crystal  symmetry  theory  shear modulus μ [GPa]  modulus of elasticity in tension [GPa]
monoclinic PdGa5Al3O14  Cm  r²SCAN  84  218
langasite-type La3Zn3Ge2SbO14  -  r²SCAN  39  105
orthorhombic MoRh2  Cmcm  r²SCAN  146  376
orthorhombic Mn3N  Cmcm  r²SCAN  82  194
cubic In4GeTe4  Pa-3  r²SCAN+rVV10  12  31
BaIrTe2  P4/nmm  GGA-PBEsol  17  46
rhombohedral BaYS2  R-3m  r²SCAN  42  103
tetragonal PdZn3  I4/mmm  r²SCAN  45  121
tetragonal LiTiO2  I4_1/amd  r²SCAN  126  304
tetragonal KSr2TiTa3Ru8Sn4  P4/mmm  r²SCAN+rVV10  30  77
tetragonal TaPt  P4/nmm  r²SCAN  95  254
Hf2Zr7N10  R-3m  r²SCAN  115  298
hexagonal OsI3 (osmium triiodide)  P6_3/mcm  r²SCAN+D3  8  22
trigonal NiPt3Al6  P3m1  r²SCAN  86  219
orthorhombic Rh2GeAs  Pmn2_1  r²SCAN  84  218
monoclinic KNiCr4S8  C2/m  r²SCAN  31  80
triclinic Li2H4TeO6  P1  r²SCAN+rVV10  32  81
monoclinic ordered Sn0.1Si0.9  P2_1  r²SCAN+rVV10  61  150
hexagonal Sr3(BO3)As  P6_3/mmc  r²SCAN  41  100
tetragonal PtCuZn2  I4/mmm  r²SCAN  56  151
rhombohedral Li3Ta5V3Fe3Co5Si8  R3m  r²SCAN  122  304
tetragonal Ba3Ga2O6  I4/mmm  r²SCAN  49  128
monoclinic La15Cu16GaO48  Cm  r²SCAN+U  75  194
orthorhombic Gd3SiON3H2  Cmc2_1  r²SCAN  53  137